First-principles data

According to PBEsol on HSE06 geometries, Al on Ge's site next to F on O's site in α-quartz GeO2 [P3121] (charge +1, spin 1/2, about C1 symmetry, nucleus: Ge with 4 O at 1.72 to 1.84 Å, 1.84 Å from the atom with the most spin) (remark: HSE06, which gave the structure, may spread the hole too far) has a ⁷³Ge quadrupolar coupling constant of -37.9 MHz and a spin-up minus spin-down electron count in the atom's Voronoi cell of -0.006 electrons.